{"formula": "NbAs", "sg": "I41md, no. 109", "case": "substrate-free layer, 1.77 nm thick, parallel to the (001) plane, 12 atomic layers thick, inequivalent surfaces, Nb termination on top", "xc": "RPBE on rescaled r2SCAN geometries", "remark": "not checked against measurements", "excess energy over the bulk crystal (0 K) [eV/atom]": 0.218, "excess energy per nominal surface area (0 K) [J/m²]": 1.72}
{"formula": "the reaction Ti(C6H6)2(g) + 1/2 [AlI3]2(g) + 3/2 H2(g) → TiAl(s) + 2 C6H6(g) + 3 HI(g)", "xc": "rev-vdW-DF2", "remark": "this method missed its lab check, putting depositions too far uphill", "electronic reaction energy [eV]": 2.51, "reaction free energy with each gas at 1 bar (200 °C) [eV]": 1.05, "reaction free energy with each gas at 1 bar (300 °C) [eV]": 0.76, "reaction free energy with each gas at 1 bar (400 °C) [eV]": 0.48}